Simulation summary

## monoclinic Sn3Ge5 [Pm]
LDA results
density of states within about 0.4 eV of the Fermi level: 0.092 states/eV per atom

## tetragonal LiIn2Ag [P4/mmm]
r2SCAN results
density of states within about 0.4 eV of the Fermi level: 0.317 states/eV per atom
energy of mixing from LiAg3 and LiIn3 in the Pm-3m structure: -19.28 meV/atom

## Ge3Sb2Se6 [Cm], Si substituting for Sb (site 1 of 2), 1 in 6
r²SCAN+rVV10 results
density of states within about 0.4 eV of the Fermi level: 0.126 states/eV per atom

## rhombohedral InGaSb2 [R3m]
MS2 results
remark: doubtful
density of states within about 0.4 eV of the Fermi level: 0.051 states/eV per atom